Ta2PdS6 (space group C2/m, No. 12) (uniaxial [010] strain of +1.5%) was studied in DFT-PBE, where its N(E) within ~0.2 eV of EF equals 0.108 states/eV per atom. Within DFT-PBE, RuNiAl2 (space group Pmn21) is found to have a N(E) within ~0.2 eV of EF of 0.601 states/eV per atom. AgCuAl (space group I4mm) was studied in DFT-PBEsol, where its N(E) within ~0.2 eV of EF equals 0.223 states/eV per atom and its average electron speed at the Fermi level equals 11.05 10⁵ m/s. Ti7Nb2 (space group P-6m2, No. 187) was studied in optB86b-vdW, where its N(E) within ~0.2 eV of EF equals 1.316 states/eV per atom. ordered W0.25Mo0.75N (space group P2/m, No. 10) was studied in rSCAN, where its N(E) within ~0.2 eV of EF equals 0.425 states/eV per atom. Within DFT-r2SCAN, HfCrN2 (space group P4/mmm) is found to have a N(E) within ~0.2 eV of EF of 0.310 states/eV per atom, an average electron speed at the Fermi level of 6.151 10⁵ m/s, a spin polarisation in the vicinity of the Fermi level of 38.19 % and a maximum atom-resolved spin moment of 3.023 Bohr magnetons. Within PBE+SOC, K2HgSnCl6 (space group P4/mmm, No. 123) (lattice parameters set to K2PbSnCl6 values) is found to have a N(E) within ~0.2 eV of EF of 0.049 states/eV per atom. Hf2NP (space group R-3m, No. 166) (lattice parameters set to Ti2NP values) was studied in rev-vdW-DF2, where its N(E) within ~0.2 eV of EF equals 0.208 states/eV per atom and its average electron speed at the Fermi level equals 5.018 10⁵ m/s.